Computed values

## trigonal CdZnTe2 [#156], ε_biax = +0.5% in the (0001) plane
DFT (PBE) results
strain perpendicular to the (0001) plane: -0.298 %